* FePt$_{5}$ (P4/mmm): r2SCAN site moments (Fe) 3.35 μB